DFT results

| Compound | Space group | Case | Theory | Result |
|---|---|---|---|---|
| TiSn3S8 | No. 156 | Sb on the S site (site 7 of 8), 1 in every 24 substituted | r²SCAN+D3(BJ) | cell parameter a 3.611 Å; cell length c 23.93 Å; doped-site bond distance d_avg, averaged over the 3 nearest neighbours 2.891 Å; change in cell volume per atom 1.437 % |
| Sc3Cu2Ga9 | No. 71 | - | r2SCAN | cell parameter a 4.015 Å; cell length b 9.755 Å; cell length c 11.72 Å |
| V4MoMn5 | P4/mmm | - | r2SCAN | cell parameter a 2.870 Å; cell length c 14.47 Å; D_calc 8.000 g cm⁻³; mean nearest-neighbour (NN) spacing 2.482 Å; shortest interatomic distance d_min 2.472 Å |
| RuRhZnSn | No. 216 | - | r2SCAN | cell parameter a 6.196 Å |